Simulation summary

Ba3CaTe4 in Cmmm, +1% biaxial strain in the (001) plane
functional: optB88-vdW
volume: 41.4 Å³/atom